Simulation summary

PBEsol ΔSCF on r²SCAN+rVV10 geometries gives a surface Hf atom (bonded to 3 O and 3 F, and to Cl of the adsorbate; 2.7 Å below the adsorbate-free surface's top heavy atom) beside reacted Si2Cl6 (split into Cl5FSi2 (with F from the slab, on Hf) and Cl (on Hf)) on F/a-HfO₂ at 6.7 F atoms nm⁻² (surface concentration Γ = 0.84 nm⁻²) (remark: its lab check passed, but had no case like this; one small patch, and a learned potential made the glass; the surface is metastable, as it has a lower form; other products may be lower; less sure for a transition metal in a compound) a Hf 4f7/2 core-level shift with respect to the substrate line of 0.79 eV.